First-principles data

## Sr2Mn2OTe2F2 in I4/mmm, -1.5% uniaxial strain along [110]
sX-LDA results
calculated smallest direct gap: 2.727 eV
largest spin moment on one atom: 4.659 μB

## cubic Ba2ZrPbO6 in Fm-3m
HSE06 hybrid DFT results
calculated smallest direct gap: 3.894 eV